| formula | space group | case | functional | remark | result |
|---|---|---|---|---|---|
| rhombohedral Fe1 Na1 Se3 | R3̄ | - | HSE06 | - | calculated bandgap energy 0.00 eV |
| orthorhombic Ag2 Al1 La2 | Immm | - | r2SCAN | - | θ_D from elastic constants 169.8 K |
| tetragonal Co1 Hg2 Ni1 | P4/mmm | - | PBEsol+SOC | not the ground state | density of states within about 0.2 eV of the Fermi energy 1.341 states/eV per atom; maximum spin magnetic moment on a single atom 1.375 μ_B; magnitude of the largest atomic orbital magnetic moment 0.101 μ_B |
| TlScF6 | R-3 | +3.6% uniaxial strain along [0001] | M06-SX | - | calculated bandgap energy 6.70 eV |
| tetragonal As1 B1 Si2 | I4̄2d | under an applied pressure of 4.5 GPa | HSE06 | - | lattice parameter along the a axis 5.016 Å; lattice constant c 9.906 Å; theoretical density 3.781 g cm⁻³; average nearest-neighbor distance 2.087 Å; shortest As–X distance (X in the first shell) 2.360 Å; d_max from As to its first coordination shell 2.360 Å |
| tetragonal Cl2 Cu1 K1 | I4̄2d | - | MS1 | - | volume per atom 24.8 Å³ per atom |
| NiAs-type magnesium selenide | - | - | r2SCAN | - | lowest Γ-point phonon frequency excluding acoustic modes (imaginary reported as negative) 125.5 1/cm; average lattice thermal conductivity at room temperature 4.942 W/(m K); 300 K lattice thermal conductivity (LTC) transverse to the c axis 4.341 W/(m K); lattice thermal conductivity in the c direction at room temperature 6.144 W/(m K); direction-averaged lattice contribution to the thermal conductivity at room temperature with every element isotopically pure 5.110 W/(m K) |
| Mg4TeSe3 | Pm-3m | -2% biaxial strain in the (111) plane | r2SCAN | - | energy difference ΔE with respect to the unstrained lattice 7.646 meV atom⁻¹; avg. in-plane stress (+ = tension) -2.867 GPa |
| monoclinic Au2 Ga1 O6 Sc1 | P2/m | - | SCAN+rVV10 | - | enthalpy of formation -1.64 eV per atom |
| hexagonal Cl1 S1 Sc1 | P6̄m2 | - | r²SCAN+D3(BJ) | - | volume per atom 26.4 Å³ per atom |
| hexagonal Bi1 In2 Ni3 | P6̄m2 | - | HSE06 | - | VRH shear modulus G 47.32 GPa; E_VRH 124.2 GPa; second-order elastic constant C11 169.7 GPa; second-order elastic constant C12 87.51 GPa; second-order elastic constant C13 65.45 GPa; second-order elastic constant C33 216.5 GPa |
| orthorhombic C1 Hf2 Mo2 N2 | Imm2 | lattice parameters set to Hf₂Nb₂CN₂ values | PET-OMat-S (machine-learned potential) | - | lowest Γ-point phonon frequency excluding acoustic modes (imaginary reported as negative) 63.55 1/cm |